Compound; Space group; Case; Method; Volume [Å³ per atom]
NaAs; P212121; at 3 GPa; DFT-LDA; 21